When Y3RhCu2 (No. 123) is calculated with r2SCAN, the states at the Fermi level is 0.67 per eV per atom.
When BaCu2Ga2 (No. 139) is calculated with r2SCAN, the permittivity at 633 nm (ε1) is -9.6 and the permittivity at 633 nm (ε2) is 16.
When CaAu2Zn2Ga (No. 164) is calculated with r2SCAN, the volume is 19.1 Å³/atom.
We ran HSE06 on C20H24N2O6 (No. 2) and found that its calculated least direct gap is 2.95 eV and its calculated band gap with spin-orbit coupling is 2.86 eV.
We ran r²SCAN+rVV10 shifted to the HSE06 gap on C3H5NS2 (No. 2) and found that its refractive index at 589 nm (at 24° from c) is 1.69, its refractive index at 589 nm (at 43° from b) is 1.98 and its refractive index at 589 nm (at 48° from b) is 2.20.
When calcium ferrite-type NaTi2O4 is calculated with r²SCAN+U (remark: metallic, and in good metals electrons carry most of the heat), the bulk over shear modulus is 1.77, the longitudinal sound speed is 8.18 km/s, the transverse sound speed is 4.64 km/s, the mean sound speed is 5.16 km/s, the Debye temperature is 701 K and the minimum lattice thermal conductivity is 2.0 W/(m K).
When ordered Ba0.0625Sr0.875Ca0.0625 (No. 123) is calculated with r2SCAN, the volume is 55.5 Å³/atom.
When YRhCu (No. 63) is calculated with r2SCAN, the mean Bader basin volume (Y) is 15.1 Å³, the mean Bader basin volume (Rh) is 22.7 Å³ and the mean Bader basin volume (Cu) is 15.6 Å³.
When HfFe4B (No. 191) is calculated with r2SCAN, the mean Bader basin volume (Hf) is 13.9 Å³, the mean Bader basin volume (Fe) is 12.4 Å³ and the mean Bader basin volume (B) is 9.0 Å³.
We ran r2SCAN on Hf4Co2Al5 (No. 10) and found that its calculated band gap is 0.00 eV.
We ran r2SCAN on BaLa2F8 (No. 12) and found that its volume is 14.9 Å³/atom.
We ran r²SCAN+rVV10 on C13H20Br2O5 (No. 1) and found that its shear modulus is 3.8 GPa, its Young's modulus is 10.4 GPa, its Poisson ratio is 0.35, its density is 1.83 g/cm³, its hydrostatic bulk modulus is 11.2 GPa and its universal anisotropy index is 2.7.
When Na2CdSnSe4 (No. 82) is calculated with r²SCAN+rVV10, the distance to the next valence band is 0.34 eV.
We ran r2SCAN on Y4AsS3 (No. 221) and found that its electrons per atom (filled shells, Y 4d) is 2.1, its electrons per atom (filled shells, As 4s) is 1.5, its band centre from the Fermi level (filled shells, As 4s) is -11.78 eV, its electrons per atom (filled shells, As 4p) is 3.9, its band centre from the Fermi level (filled shells, As 4p) is -3.61 eV and its electrons per atom (filled shells, S 3p) is 4.7.
We ran r2SCAN on Sc2Pt3In2 (No. 12) and found that its states at the Fermi level per eV per atom of its element (Sc 3d) is 0.58, its states at the Fermi level per eV per atom of its element (Pt 5d) is 0.24, its states at the Fermi level per eV per atom of its element (In 5s) is 0.068 and its states at the Fermi level per eV per atom of its element (In 5p) is 0.40.
We ran r²SCAN+rVV10 on La3Pt2 (No. 166) and found that its unscreened plasma energy of free electrons is 3.32 eV, its least unscreened plasma energy over polarisations is 2.84 eV, its lowest plasmon is 2.95 eV, its width of clear window above plasmon is 0.00 eV, its plasmonic quality −ε1/ε2 at 633 nm is 0.66 and its sunlight absorbed by an opaque piece is 40 %.